DFT results

| Crystal | Method | Remark | Separation work [J/m2] |
|---|---|---|---|
| Σ9 (221)[1-10] symmetric tilt boundary in fcc Rh | RPBE | not checked against measurements | 3.00 |
| Σ21 (541)[-111] symmetric tilt grain boundary in bcc Mo | DFT (r2SCAN) | not checked against measurements | 4.47 |